Computed values

When Be2ZnTe3 [I-4m2] is calculated with DD-r²SCANH with spin-orbit coupling, the DD-r²SCANH direct–fundamental gap difference E_g,dir − E_g is 0.05 eV.

We ran r²SCAN+rVV10 on a (110)-oriented surface of NbSr2O4 [I4/mmm] and found that its work function φ is 3.09 eV.